Calculated properties

* monoclinic hafnia [#14], tellurium-on-oxygen substitution, at the O site with 3 Hf neighbors (average distance 2.08 Å), spin moment 0 μB in the 0 charge state and 1 μB in the -1 charge state: DD-r2SCAN + one-dimensional multiphonon theory with HSE06 coupling (remark: from an extrapolated curve; near or past the s-wave limit, so it only shows fast capture; such values missed their lab check badly, and real capture can be far faster) electron capture cross section by direct multiphonon emission at room temperature for the defect in charge state 0 8.9e-14 cm²
* gold [#225], Ag solute atom at an Au lattice site, coherent TB on (111),, vs. its position in the bulk host: r2SCAN (VASP) (remark: not checked against measurements) E_seg (hexagonal stacking, 0.0 Å from the fault midplane) 0.002 eV, E_seg (cubic stacking, 2.4 Å from the fault midplane) 0.000 eV, E_seg (cubic stacking, 4.8 Å from the fault midplane) 0.000 eV
* beta-silicon nitride, bismuth-on-silicon substitution: DFT-r2SCAN Bi site-projected magnetic moment inside the PAW augmentation sphere, defect charge -2 0.44 μ_B
* gas-phase reaction Ru(chd)(CO)2 + SiH3OH → RuH(OSiH3)(chd)(CO)2, second reactant: a molecular model of a lone silanol, in its smallest model; surface modeled: silica; chd: 1,3-cyclohexadiene: ωB97M-V//ωB97X-D3(BJ) Eckart tunnelling correction κ for the highest-energy TS at 100 °C 2.6, Eckart tunnelling correction κ for the highest-energy TS at 200 °C 1.8, Eckart tunnelling correction κ for the highest-energy TS at 300 °C 1.5, Eckart tunnelling correction κ for the highest-energy TS at 400 °C 1.3